- In2CdLiCl5 in Cmc2_1, no. 36: r2SCAN+rVV10 Cd 4d electron count per atom (filled states) 10, DOS-weighted average of E − E_VBM over occupied Cd 4d states -8.41 eV, In 5s electron count per atom (filled states) 1.9, DOS-weighted average of E − E_VBM over occupied In 5s states -2.35 eV, In 5p electron count per atom (filled states) 0.8, Cl 3p electron count per atom (filled states) 5.6
- CsNiRuCl6 in P312: r2SCAN+U+rVV10 m_e* (∥ ab) 25 m_0, m_e* along c 33 m_0
- Sr4Ba2N3I3 in P-3m1, no. 164: r2SCAN+rVV10 theoretical minimum vertical band gap in the presence of SOC 1.24 eV
- ZrNp2Cs2Se6 in C2/m, no. 12: r2SCAN+rVV10 V/N 34 Å3/atom
- Pt3ZrLa2Ge4 in P-4m2, no. 115: r2SCAN meta-GGA real relative permittivity (n² − k²) at 633 nm 0.92, dielectric loss factor ε″ at 633 nm wavelength 20
- Ca3PtZn2 in Pnma: r2SCAN meta-GGA formation energy per atom -0.5 eV atom⁻¹
- Ca2NbMoO6 in C2/m: r2SCAN meta-GGA T_CW -325 K
- SnMgTe2 in P3m1, no. 156: HSE06 hybrid DFT theoretical direct band gap 1.83 eV, theoretical electronic band gap E_g with SOC included 1.53 eV, theoretical minimum vertical band gap in the presence of SOC 1.66 eV
- CrKP2O7 in P2_1/c, no. 14: r2SCAN+U Bader volume averaged over K sites 19.7 Å3, Bader volume averaged over Cr sites 7.7 Å3, Bader volume averaged over P sites 2.8 Å3, Bader volume averaged over O sites 15.3 Å3
- GaFe4Ta3 in R-3m, no. 166: r2SCAN meta-GGA Ta 5d electron count per atom (filled states) 4.0, normalized first moment of the occupied Ta 5d projected density of states about E_F -2.88 eV, Fe 3d electron count per atom (filled states) 6.9, normalized first moment of the occupied Fe 3d projected density of states about E_F -2.12 eV, Ga 4s electron count per atom (filled states) 1.2, normalized first moment of the occupied Ga 4s projected density of states about E_F -7.70 eV
- VScO4 in P2_1/c, no. 14: r2SCAN meta-GGA effective mass of electrons 1.30 m_0
- Au2LaSr2 in P4/mbm, no. 127: r2SCAN meta-GGA formation energy per atom -0.6 eV atom⁻¹
- Fe10LaSi2 in Immm, no. 71: r2SCAN meta-GGA total magnetic moment per atom 1.9 μB/atom
- C24H20BrNO3 in P1, no. 1: r2SCAN+SOC valence-band spin splitting Δ_v 0.00 meV, conduction-band spin splitting Δ_c 0.00 meV
- Cs5Br2Cl3 in C2/m: r2SCAN+rVV10 effective mass of electrons 0.43 m_0
- MnBaS2 in Cmcm, no. 63: r2SCAN+rVV10 bandgap pressure coefficient α_P -73.7 meV/GPa, theoretical dE_g/d ln V 3.71 eV, theoretical dE_g^dir/d ln V 3.71 eV, d ln M/d ln V 0.22, B 50.4 GPa